1. H-adsorbed fcc Rh(100), 1 H atom per simulation cell, surface area per cell: 116 Å²: r2SCAN meta-GGA mean Rh-H bond length between added atoms and the substrate 1.75 Å